Computed values

* C$_{8}$H$_{15}$NO$_{2}$ [P-1, #2]: r2SCAN+rVV10 electron effective mass along a direction 11° from [1−10] 2.5 m_0, electron effective mass along a direction 23° from [110] 8.7 m_0, conduction-band effective mass at 3° from the normal to the (001) plane 16 m_0
* Zn2TeSe [P3m1]: r2SCAN+rVV10 m$_{e}$* (∥ ab) 0.15 m_0, electron effective mass along the c axis 0.14 m_0
* Sr$_{2}$TeS [P4/mmm, #123]: r2SCAN+rVV10 m$_{e}$* (∥ ab) 0.28 m_0, electron effective mass along the c axis 1.1 m_0
* Ti(NO$_{3}$)$_{4}$ [P2$_{1}$/c, #14]: r2SCAN+rVV10 electron effective mass m* parallel to the reciprocal axis a* 34 m_0
* RbCrSe2 [R3m]: r2SCAN meta-GGA m$_{e}$* (∥ ab) 0.43 m_0, electron effective mass along the c axis 0.88 m_0
* C$_{22}$H$_{16}$Cd$_{2}$N$_{6}$O$_{8}$ [P-1, #2]: r2SCAN+rVV10 electron effective mass in a direction tilted 7 degrees from the a axis 5.3 m_0, effective electron mass at 9° to the b* axis 12 m_0, conduction-band effective mass at 7° from the normal to the (001) plane 28 m_0
* Na$_{4}$Sc$_{3}$CrO$_{8}$ [R-3m, #166]: r2SCAN+U m$_{e}$* (∥ ab) 1.7 m_0, electron effective mass along the c axis 3.5 m_0
* FrRbO$_{2}$ [C2/c, #15]: r2SCAN+rVV10 electron effective mass in a direction tilted 3 degrees from the a axis 0.56 m_0, conduction-band effective mass at 3° from the normal to the (001) plane 0.92 m_0, effective mass of electrons along the crystallographic b axis 3.2 m_0
* Na$_{2}$LiCdCl$_{5}$ [Cmc2$_{1}$, #36]: r2SCAN meta-GGA electron m* (∥ a) 0.40 m_0, electron effective mass along the c axis 0.49 m_0, effective mass of electrons along the crystallographic b axis 0.50 m_0
* KMg2ReN4 [Pmn21]: r2SCAN meta-GGA electron effective mass along the c axis 1.5 m_0, electron m* (∥ a) 2.0 m_0, effective mass of electrons along the crystallographic b axis 3.0 m_0
* trigonal K$_{2}$GeF$_{6}$: r2SCAN meta-GGA m$_{e}$* (∥ ab) 0.64 m_0, electron effective mass along the c axis 0.73 m_0
* Tb$_{3}$CrSe$_{6}$ [Pnnm, #58]: r2SCAN meta-GGA electron effective mass along the c axis 0.28 m_0, electron m* (∥ a) 0.55 m_0, effective mass of electrons along the crystallographic b axis 0.56 m_0
* SrPdGeO$_{5}$ [C2/c, #15]: r2SCAN meta-GGA electron effective mass m* along a direction tilted 10° from the reciprocal axis a* 0.61 m_0, effective mass of electrons along the crystallographic b axis 0.90 m_0, electron effective mass at 10° from the c axis 3.9 m_0
* LiTl2AgTe4 [I-4]: r2SCAN+rVV10 m$_{e}$* (∥ ab) 0.081 m_0, electron effective mass along the c axis 0.095 m_0
* Ra2HIO6 [Cm]: r2SCAN meta-GGA electron effective mass in a direction tilted 8 degrees from the a axis 0.58 m_0, electron mass transverse to that direction 0.56 m_0
* NiScAlO4 [Imma]: r2SCAN+U effective mass of electrons along the crystallographic b axis 1.0 m_0, electron m* (∥ a) 1.4 m_0, electron effective mass along the c axis 30 m_0
* Li$_{2}$GeV$_{2}$SiO$_{10}$ [Pm, #6]: r2SCAN meta-GGA effective mass of electrons along the crystallographic b axis 3.3 m_0, electron effective mass perpendicular to the ab plane 7.1 m_0, electron m* (∥ a) 22 m_0
* Rb$_{2}$MgPo$_{2}$ [Ibam, #72]: r2SCAN+rVV10 electron effective mass along the c axis 0.19 m_0, electron m* (∥ a) 0.21 m_0, effective mass of electrons along the crystallographic b axis 0.21 m_0
* Na$_{3}$Li(CO$_{3}$)$_{2}$ [C2/m, #12]: r2SCAN meta-GGA electron effective mass along a direction 15° from [101] 0.63 m_0, effective mass of electrons along the crystallographic b axis 0.69 m_0, electron effective mass along a direction 9° from [10−1] 0.72 m_0
* Sr$_{3}$PbBr$_{6}$Cl$_{2}$ [C2/m, #12]: r2SCAN+rVV10 effective mass of electrons along the crystallographic b axis 0.49 m_0, electron effective mass in a direction tilted 5 degrees from the a axis 1.2 m_0, conduction-band effective mass at 5° from the normal to the (001) plane 3.8 m_0
* CaScPu$_{2}$O$_{8}$ [Pmmn, #59]: r2SCAN meta-GGA electron m* (∥ a) 14 m_0, electron effective mass along the c axis 15 m_0, effective mass of electrons along the crystallographic b axis 34 m_0
* Gd(IO$_{3}$)$_{3}$ [P2$_{1}$/c, #14]: r2SCAN meta-GGA electron effective mass in a direction tilted 11 degrees from the a axis 1.7 m_0, effective mass of electrons along the crystallographic b axis 3.3 m_0, conduction-band effective mass at 11° from the normal to the (001) plane 4.3 m_0
* RbHgGa$_{2}$I$_{8}$ [P-3, #147]: r2SCAN+rVV10 m$_{e}$* (∥ ab) 0.77 m_0, electron effective mass along the c axis 0.29 m_0
* Rb3Ca2Br6F [I4/mmm]: r2SCAN+rVV10 m$_{e}$* (∥ ab) 0.39 m_0, electron effective mass along the c axis 0.43 m_0
* CuMgScS$_{3}$ [P2$_{1}$/m, #11]: r2SCAN meta-GGA effective mass of electrons along the crystallographic b axis 0.40 m_0, electron effective mass in a direction tilted 2 degrees from the a axis 0.42 m_0, conduction-band effective mass at 2° from the normal to the (001) plane 4.7 m_0
* Rb$_{3}$LaAc$_{2}$O$_{6}$ [C2/m, #12]: r2SCAN meta-GGA electron effective mass at 16° from the c axis 0.55 m_0, electron mass transverse to that direction 0.53 m_0
* PbCl$_{6}$F$_{2}$ [P-1, #2]: r2SCAN+rVV10 electron m* (∥ a) 1.1 m_0, effective electron mass at 2° to the b* axis 2.0 m_0, electron effective mass at 2° from the c axis 16 m_0
* TlBS$_{3}$ [P2$_{1}$/c, #14]: r2SCAN meta-GGA electron effective mass m* along a direction tilted 6° from the reciprocal axis a* 1.1 m_0, electron mass transverse to that direction 0.49 m_0
* C$_{30}$H$_{24}$MnN$_{4}$O$_{8}$ [P-1, #2]: r2SCAN+rVV10 electron effective mass along a direction 5° from [011] 2.1 m_0, electron effective mass along a direction 6° from [01−1] 21 m_0
* SrAgSeF [P4/nmm]: r2SCAN meta-GGA m$_{e}$* (∥ ab) 0.29 m_0, electron effective mass along the c axis 0.42 m_0
* CaRh2TeO6 [R3]: r2SCAN meta-GGA m$_{e}$* (∥ ab) 1.5 m_0, electron effective mass along the c axis 1.4 m_0
* C$_{16}$H$_{12}$O$_{5}$ [P-1, #2]: r2SCAN+rVV10 effective electron mass at 9° to the b* axis 1.9 m_0, electron m* (∥ a) 2.2 m_0